HISS predicts that the Ti vacancy (V(Ti)) in rutile TiO₂ in #136 (overall spin moment 2 μB when the defect charge is 0, 1 μB when it is -1) (remark: one charge is never the lowest (negative U); one vibration describes it poorly; depends on the cell's size; the host also self-traps holes; such barriers missed their lab check, and real ones can be far lower) has a classical capture barrier from the configuration-coordinate curves (hole capture at charge -1) of 0.00 eV and a Marcus capture barrier (hole capture at charge -1) of 0.00 eV.
HISS predicts that the Si–H complex (Si(Hf)–Hᵢ) in baddeleyite-type HfO₂ (overall spin moment 0 μB when the defect charge is +1, 1 μB when it is 0) (remark: one charge is never the lowest (negative U); one vibration describes it poorly; from an extrapolated curve; such barriers missed their lab check, and real ones can be far lower) has a classical capture barrier from the configuration-coordinate curves (electron capture at charge +1) of 0.32 eV and a Marcus capture barrier (electron capture at charge +1) of 0.22 eV.
HSE06 hybrid DFT predicts that the C–C complex (C(Si)–C(Si)) in diamond cubic Si (overall spin moment 1 μB when the defect charge is -1, 0 μB when it is -2) (remark: the pair isn't bound at some charges; such barriers missed their lab check, and real ones can be far lower) has a classical capture barrier from the configuration-coordinate curves (electron capture at charge -1) of 0.01 eV, a Marcus capture barrier (electron capture at charge -1) of 0.01 eV and a Marcus capture barrier (hole capture at charge -2) of 1.41 eV.
DD-r2SCAN gives Sc on Si's site next to Sc on Si's site in 4H-SiC in P63mc (on the quasi-cubic site of Si and the quasi-cubic site of Si, net spin 1 μB at charge -1 and 0 μB at charge -2) (remark: the pair isn't bound at some charges; from an extrapolated curve; such barriers missed their lab check, and real ones can be far lower) a classical capture barrier from the configuration-coordinate curves (hole capture at charge -2) of 0.46 eV.
DD-r2SCAN gives a Se dopant on an O site (Se(O)) in beta-Ga₂O₃ (4-coordinate O site, mean O–Ga bond length 2.01 Å, spin-only moments 1 μB (charge +5) and 0 μB (charge +4)) (remark: it has rearranged away from the named sites; one charge is never the lowest (negative U); an unsure charge correction; the host also self-traps holes; such barriers missed their lab check, and real ones can be far lower) a classical capture barrier from the configuration-coordinate curves (hole capture at charge +4) of 0.00 eV and a Marcus capture barrier (hole capture at charge +4) of 0.01 eV.
HISS gives the O vacancy (V(O)) in rocksalt MgO (overall spin moment 0 μB when the defect charge is +2, 1 μB when it is +1) (remark: such barriers missed their lab check, and real ones can be far lower) a classical capture barrier from the configuration-coordinate curves (electron capture at charge +2) of 2.09 eV, a Marcus capture barrier (electron capture at charge +2) of 2.00 eV, a classical capture barrier from the configuration-coordinate curves (hole capture at charge +1) of 0.72 eV and a Marcus capture barrier (hole capture at charge +1) of 0.66 eV.
HSE06 hybrid DFT predicts that the S–H complex (S(O)–Hᵢ) in α-quartz SiO₂ (net spin moment: 1 μB for charge +2, 0 μB for charge +1, metastable defect configuration for charge +1) (remark: the same atoms are lower as another defect; the pair isn't bound at some charges; such barriers missed their lab check, and real ones can be far lower) has a classical capture barrier from the configuration-coordinate curves (hole capture at charge +1) of 0.17 eV and a Marcus capture barrier (hole capture at charge +1) of 0.17 eV.
r2SCAN meta-GGA predicts that Zn on In's site next to interstitial H in bixbyite In2O3 in Ia-3 (on the In site with 6 O neighbours at a mean 2.19 Å, net spin 1 μB at charge +1 and 0 μB at charge 0, in a metastable form at charge +1) (remark: the host also self-traps holes; from an extrapolated curve; such barriers missed their lab check, and real ones can be far lower) has a classical capture barrier from the configuration-coordinate curves (hole capture at charge 0) of 0.07 eV and a Marcus capture barrier (hole capture at charge 0) of 0.07 eV.
DD-r2SCAN predicts that the Zr self-interstitial (Zrᵢ) in baddeleyite (ZrO₂) (overall spin moment 0 μB when the defect charge is +4, 1 μB when it is +3) (remark: an unsure charge correction; from an extrapolated curve; such barriers missed their lab check, and real ones can be far lower) has a classical capture barrier from the configuration-coordinate curves (electron capture at charge +4) of 1.04 eV.
HISS gives interstitial N in α-Al2O3 in R-3c (net spin 2 μB at charge +1 and 1 μB at charge 0) (remark: the same atoms are lower as another defect; one vibration describes it poorly; such barriers missed their lab check, and real ones can be far lower) a classical capture barrier from the configuration-coordinate curves (hole capture at charge 0) of 0.54 eV and a Marcus capture barrier (hole capture at charge 0) of 0.11 eV.
HISS predicts that the Al–H complex (Al(Zr)–Hᵢ) in HfZrO₄ in #7 (net spin moment: 1 μB for charge -1, 0 μB for charge -2, metastable defect configuration for charge -1) (remark: one charge is never the lowest (negative U); the host also self-traps holes; such barriers missed their lab check, and real ones can be far lower) has a classical capture barrier from the configuration-coordinate curves (hole capture at charge -2) of 0.23 eV and a Marcus capture barrier (hole capture at charge -2) of 0.06 eV.
r2SCAN meta-GGA gives O on N's site next to a vacancy of N in beta-Si3N4 in P63/m (on the N site with 3 Si neighbours at a mean 1.73 Å and the N site with 3 Si neighbours at a mean 1.74 Å, net spin 0 μB at charge +2 and 1 μB at charge +1, in a metastable form at charge +1) (remark: one charge is never the lowest (negative U); the pair isn't bound at some charges; from an extrapolated curve; such barriers missed their lab check, and real ones can be far lower) a classical capture barrier from the configuration-coordinate curves (electron capture at charge +2) of 1.06 eV.
HISS predicts that Cu on La's site in hexagonal La2O3 in P-3m1 (net spin 1 μB at charge -1 and 0 μB at charge -2) (remark: it has rearranged away from the named sites; one vibration describes it poorly; such barriers missed their lab check, and real ones can be far lower) has a classical capture barrier from the configuration-coordinate curves (electron capture at charge -1) of 0.09 eV and a Marcus capture barrier (electron capture at charge -1) of 0.10 eV.
HISS predicts that the Ca–P complex (Ca(Ga)–P(N)) in hexagonal GaN (net spin moment: 0 μB for charge +1, 1 μB for charge 0, metastable defect configuration for charge 0) (remark: a lower electronic state was found; the carrier changes its orbital on the way; one vibration describes it poorly; from an extrapolated curve; such barriers missed their lab check, and real ones can be far lower) has a classical capture barrier from the configuration-coordinate curves (electron capture at charge +1) of 0.00 eV.